Calculated properties

formula	symmetry	theory	remark	ω$_{max}$(Γ) [cm^-1]
TiAg$_{2}$Al	P4/mmm	EAM (force field)	doubtful: it relaxed to a cell whose proportions differ from the given one's by over 8%; without LO-TO splitting	243
Ti$_{3}$MoNi$_{4}$	R$\bar{3}$m	MACE-MPA-0 (machine-learned potential)	without LO-TO splitting	280